With r2SCAN+rVV10, we obtain for V3Se5 (C2/c, No. 15) a density of 5.64 g/cm³, an energy above competing phases of 50 meV/atom, a cohesive energy of 4.45 eV/atom and a states at Fermi level of 0.41 per eV per atom.

Calculations on Mo2CoNiPt3 (P2_1/m, No. 11) with DFT (r2SCAN) (remark: the magnetic order is undecided) yield a largest atomic moment of 2.04 μB, a magnetisation of 0.00 T, a size of the spin polarisation at Fermi level of 0.00 % and a lead of parallel spins over the best other order of -3 meV per magnetic atom.

Calculations on Ni3AlSn (Cmc2_1, No. 36) with DFT (r2SCAN) yield a net moment of 0.00 μB per atom.

Calculations on Mn2VTe5 (C2/m, No. 12) with r2SCAN+rVV10 yield a volume of 26.0 Å³ per atom.

With r2SCANh, we obtain for CaAl2S4 (Pc) a volume of 23.9 Å³ per atom.

Calculations on Nb2WO5I6 (C2, No. 5) with r2SCAN+D4 yield a volume of 27.1 Å³ per atom.

With r2SCAN with independent particles and HSE06's gap, at 420 nm, we obtain for monoclinic yttria (C2/m, No. 12) (gap: HSE06, wavelength: 420, thickness: 500) a refractive index at 420 nm, if that lies below the direct gap of 2.01 and a birefringence at 420 nm, if that lies below the direct gap of 0.044.

With DFT (r2SCAN), we obtain for Ir2MnGa (P4/mmm, No. 123) a volume of 13.9 Å³ per atom.